Simulation summary

* a single Ge adatom on Al(111): transition-state theory on PBEsol (remark: the same calculation in r2SCAN+rVV10 missed its lab check on barriers; the saddle is unconfirmed; the prefactor is assumed, and may be tenfold off; only a scale, as the barrier is under 3 kT) hop frequency per pathway in the easiest direction at 25 °C 1.5e+12 s⁻¹, hop frequency per pathway in the easiest direction at 100 °C 2.5e+12 s⁻¹, hop frequency per pathway in the easiest direction at 250 °C 4.8e+12 s⁻¹, hop frequency per pathway in the easiest direction at 400 °C 7.4e+12 s⁻¹
* isolated Pt_ad on Cu(100) (biaxial tension, ε = 3%): transition-state theory on r2SCAN+rVV10 (remark: not checked against measurements) hop frequency per pathway in the easiest direction at 25 °C 3.9e-07 s⁻¹, hop frequency per pathway in the easiest direction at 100 °C 0.0024 s⁻¹, hop frequency per pathway in the easiest direction at 250 °C 48 s⁻¹, hop frequency per pathway in the easiest direction at 400 °C 12000 s⁻¹
* single Au adatom on the Rh(111) surface: transition-state theory on r2SCAN+rVV10 with PBEsol's prefactor (remark: this method missed its lab check on barriers; the slab's magnetism may be an artefact; only a scale, as the barrier is under 3 kT) hop frequency per pathway in the easiest direction at 250 °C 6.4e+10 s⁻¹, hop frequency per pathway in the easiest direction at 400 °C 1.2e+11 s⁻¹
* single H adatom on the Ir(100) surface: transition-state theory on PBEsol with r2SCAN+rVV10's prefactor (remark: the same calculation in r2SCAN+rVV10 missed its lab check on barriers; only a scale, as the barrier is under 3 kT) hop frequency per pathway in the easiest direction at 400 °C 1.8e+12 s⁻¹
* single Ni adatom on monolayer MoSe2: transition-state theory on rev-vdW-DF2 with r2SCAN+rVV10's prefactor (remark: the same calculation in r2SCAN+rVV10 missed its lab check on barriers) hop frequency per pathway in the easiest direction at 25 °C 0.0068 s⁻¹, hop frequency per pathway in the easiest direction at 100 °C 6.7 s⁻¹, hop frequency per pathway in the easiest direction at 250 °C 18000 s⁻¹, hop frequency per pathway in the easiest direction at 400 °C 1.4e+06 s⁻¹
* isolated Mn(ads) on biaxially strained Au(111) (ε = −1.5%, compressive): transition-state theory on RPBE with r2SCAN+rVV10's prefactor (remark: not checked against measurements; only a scale, as the barrier is under 3 kT) hop frequency per pathway in the easiest direction at 25 °C 3.6e+11 s⁻¹, hop frequency per pathway in the easiest direction at 100 °C 5.2e+11 s⁻¹, hop frequency per pathway in the easiest direction at 250 °C 8e+11 s⁻¹, hop frequency per pathway in the easiest direction at 400 °C 1e+12 s⁻¹
* single tungsten adatom on the (111) surface of platinum with quarter-monolayer carbon coverage: transition-state theory on RPBE with r2SCAN+rVV10's prefactor (remark: not checked against measurements; the added element's arrangement is assumed) hop frequency per pathway in the easiest direction at 25 °C 1.1e-10 s⁻¹, hop frequency per pathway in the easiest direction at 100 °C 4.2e-06 s⁻¹, hop frequency per pathway in the easiest direction at 250 °C 0.68 s⁻¹, hop frequency per pathway in the easiest direction at 400 °C 520 s⁻¹
* single Na adatom on the Ru(0001) surface: transition-state theory on PBEsol with r2SCAN+rVV10's prefactor (remark: the same calculation in r2SCAN+rVV10 missed its lab check on barriers; only a scale, as the barrier is under 3 kT) hop frequency per pathway in the easiest direction at 25 °C 5.6e+11 s⁻¹, hop frequency per pathway in the easiest direction at 100 °C 6.1e+11 s⁻¹, hop frequency per pathway in the easiest direction at 250 °C 6.7e+11 s⁻¹, hop frequency per pathway in the easiest direction at 400 °C 7.1e+11 s⁻¹
* isolated Au_ad on Ag(111) (biaxial tension, ε = 1.5%): transition-state theory on RPBE with r2SCAN+rVV10's prefactor (remark: not checked against measurements; only a scale, as the barrier is under 3 kT) hop frequency per pathway in the easiest direction at 100 °C 9.3e+10 s⁻¹, hop frequency per pathway in the easiest direction at 250 °C 1.9e+11 s⁻¹, hop frequency per pathway in the easiest direction at 400 °C 2.9e+11 s⁻¹